With PBE+rVV10L, we obtain for hexagonal Hf3Sb (P63/mmc) (remark: doubtful: it includes the strain energy of another functional's geometry) an enthalpy of formation of -0.24 eV/atom.
Calculations on cubic ReTe2 (Pa-3) with GGA-PBE yield an enthalpy of formation of 0.24 eV/atom.
Calculations on IrPt2Pd2Ni3Si4 (Pm) with optB86b-vdW (remark: doubtful: it includes the strain energy of another functional's geometry) yield an enthalpy of formation of -0.57 eV/atom.
Calculations on a 2D form of Sn3S2Te3Se with PET-OMat-S (machine-learned potential) yield an enthalpy of formation of -0.20 eV/atom.
Calculations on monoclinic NbMoGe2Si2 (Pm) with PET-MAD-S 1.6 (machine-learned potential) yield an enthalpy of formation of -0.32 eV/atom.
With PET-OMat-S (machine-learned potential), we obtain for rhombohedral K3SbSe4 (R3c) an enthalpy of formation of -0.86 eV/atom.
With SevenNet-0 (machine-learned potential), we obtain for orthorhombic BaSiN2 (Cmce) an enthalpy of formation of -1.19 eV/atom.
With optB88-vdW, we obtain for orthorhombic Ti2NbRu3 (Cmmm) (remark: doubtful: it includes the strain energy of another functional's geometry) an enthalpy of formation of -0.57 eV/atom.
With PBEsol+D3, we obtain for monoclinic CdHgZn2Se2S2 (Pm) (remark: doubtful: it includes the strain energy of another functional's geometry) an enthalpy of formation of -0.55 eV/atom.
With optB88-vdW, we obtain for rhombohedral InGaSc2O6 (R3) (remark: doubtful: it includes the strain energy of another functional's geometry) an enthalpy of formation of -2.86 eV/atom.
Calculations on tetragonal Nb4NiSn (P4/mcc) with GGA-PBEsol yield an enthalpy of formation of -0.05 eV/atom.
With r²SCAN, we obtain for Mg2ZnAs2P4 (P-42m) an enthalpy of formation of -0.07 eV/atom.
With r2SCAN+rVV10, we obtain for NiCu2 (Fm-3m) an enthalpy of formation of 0.52 eV/atom.
With RPBE, we obtain for monoclinic Al4SiO8 (C2/m) (remark: doubtful: it includes the strain energy of another functional's geometry) an enthalpy of formation of -2.73 eV/atom.
With PET-OMat-S (machine-learned potential), we obtain for hexagonal Mg5Zn (P-62m) an enthalpy of formation of -0.01 eV/atom.
With PBE+rVV10L, we obtain for a 2D form of InAlSe2 (remark: doubtful: it includes the strain energy of another functional's geometry) an enthalpy of formation of -0.54 eV/atom.